Simulation summary

With DFT (r2SCAN), we obtain for the (010) surface of Ba2Zn2PAsO (space group Cm) (4.0 Å film) a mean nearest-neighbor separation of 2.235 Å, a film thickness (nucleus to nucleus) of 2.240 Å and a minimum interatomic distance of 1.969 Å.

Calculations on the Ga₂PAs(112̄0) surface (space group R3̄m, rhombohedral) (9.8 Å thick) with DFT (LDA) yield a specific surface energy of 0.92 J/m^2.

Calculations on a Sn substitutional on Si (SnSi) in BaCuAlSi₂ (space group I4̄m2, tetragonal) (substitution level 1/10) with optB88-vdW yield a substitutional energy of 0.12 eV.

With DFT (LDA), we obtain for a Hf substitutional on Ti (HfTi) in Ti₂ZnN MAX phase (substitution level 1/16) (remark: doubtful: it includes the strain energy of another functional's geometry) a substitutional energy of 0.29 eV.

With DFT (r2SCAN), we obtain for the (100) surface of Ta8W (space group I4/mmm) (19.6 Å film) a specific surface energy of 2.69 J/m^2.

Calculations on the (100) surface of BaAg2Al2 (space group P4/nmm) (9.2 Å film) with HSEsol yield a work function φ of 3.36 eV.

With r2SCAN+SOC, we obtain for the Ti₅Ru₆Al(001) surface (space group Immm, orthorhombic) (19.3 Å thick) a work function φ of 4.61 eV.

Calculations on the TiZn₃(0001) surface (space group P6₃/mmc, hexagonal) (4.3 Å thick) with N12-SX yield a calculated electronic band gap of 0.00 eV.

Calculations on the CoNi₂Al₂(001) surface (space group I4/mmm, tetragonal) (7.2 Å thick) with mBEEF yield an electronic density of states near the Fermi level (within about 0.2 eV) of 0.717 states/eV per atom.

Calculations on vacancy-ordered double perovskite Rb₂PdI₆ with hybrid DFT (HSE06) yield a calculated lowest direct bandgap of 0.598 eV.

With BEEF-vdW, we obtain for the ZrWCoSi₂(100) surface (space group I4̄m2, tetragonal) (3.7 Å thick) (remark: doubtful: it includes the strain energy of another functional's geometry) a specific surface energy of 2.09 J/m^2.

Calculations on the (001) surface of Au4Cu (space group I4/mmm) (9.7 Å film) with rev-vdW-DF2 yield an electronic density of states near the Fermi level (within about 0.2 eV) of 0.279 states/eV per atom.

Calculations on P substituting for N (site 1 of 2) in Zr3CN2 (space group P-6m2) (1 in 12) with DFT (r2SCAN) yield an a-axis lattice constant of 3.252 Å, a length of lattice vector c of 16.73 Å, a mean dopant–neighbour distance over the 6 closest atoms of 2.477 Å and a relative change in volume per atom of 2.880 %.

Calculations on a Cd substitutional on Au (CdAu) in δ-AuSn (substitution level 1/16) with hybrid DFT (HSE06) yield a substitutional energy of 0.51 eV.

With DFT (r2SCAN), we obtain for a Ga substitutional on Al (GaAl) in LaPtNiAl (space group R3m, rhombohedral) (substitution level 1/8) an a-axis lattice constant of 4.262 Å, a length of lattice vector c of 15.13 Å, a mean dopant–neighbour distance over the 6 closest atoms of 2.524 Å and a relative change in volume per atom of -0.080 %.

With r2SCAN+D3(BJ), we obtain for W₃Se₅S (space group Cm, monoclinic) a density of 8.948 g/cm3, a mean nearest-neighbor separation of 2.474 Å, an a-axis lattice constant of 5.679 Å, a cell length b of 9.836 Å, a length of lattice vector c of 6.768 Å and a β angle of the conventional unit cell of 106.1 °.

Calculations on Fe₅Ag₂Pt₂Ni (space group Pmm2, orthorhombic) with hybrid DFT (HSE06) yield an electronic density of states near the Fermi level (within about 0.4 eV) of 0.372 states/eV per atom, a spin polarisation near the Fermi level of -49.42 % and a max. atomic spin moment ms of 3.365 Bohr magnetons.

With rev-vdW-DF2, we obtain for Ti₂AlN MAX phase an electronic density of states near the Fermi level (within about 0.4 eV) of 0.451 states/eV per atom.

With DFT (r2SCAN), we obtain for a neutral vacant Ag site (VAg) (site 1 of 2) in TiAu₁₂Ag₃ (space group P4/mmm, tetragonal) (vs. pure elements, 32 atoms/cell) a formation energy E_f of 0.69 eV.

With hybrid DFT (HSE06), we obtain for the Rb₂N₃I(100) surface (space group P4/mbm, tetragonal) (12.4 Å thick) a specific surface energy of 0.14 J/m^2.

With DFT (LDA), we obtain for the PbCdSnTe₃(010) surface (space group Imm2, orthorhombic) (12.6 Å thick) a work function φ of 4.54 eV.

Calculations on a neutral vacant Y site (VY) (4-fold site) in Y₅InGa₂ (space group I4/mcm, tetragonal) (vs. pure elements, 32 atoms/cell) with MACE-MPA-0 (machine-learned potential) yield a formation energy E_f of 1.68 eV.

Calculations on the HfTiCu₃(100) surface (space group P4/nmm, tetragonal) (7.9 Å thick) with DFT-PBEsol yield a work function φ of 3.93 eV.

With DFT (r2SCAN), we obtain for NiIn₆Bi₂ (space group P6̄2m, hexagonal) a formation energy of 0.00 eV atom⁻¹.